Computed values

When TiNb4MoSn2 (P-4m2, tetragonal) is calculated with DFT (r2SCAN), the calculated band gap E_g is 0.00 eV.

When NaLi2AlAs2 (I-42d, tetragonal) is calculated with DFT (r2SCAN), the magnetic moment is 0.00 μB/atom.

When MgTi2NH (R3m) is calculated with DFT (r2SCAN), the ΔE_f is -0.94 eV atom⁻¹.

We ran r²SCAN+rVV10 on Sn3Se2Br2 (R-3m, rhombohedral) and found that its ΔE_f is -0.57 eV atom⁻¹.